Calculated properties

[MACE-MPA-0 (machine-learned potential)] tetragonal HfTa2N (space group P4/nmm, #129): shear modulus (Hill average) = 76.44 GPa, Young's modulus (Hill average) = 205.9 GPa, elastic constant C11 = 302.3 GPa, elastic constant C12 = 179.7 GPa, elastic constant C13 = 178.4 GPa, elastic constant C33 = 343.3 GPa
[DFT (PBEsol)] triclinic MgCdZnSe2S (space group P1, #1): static permittivity = 9.1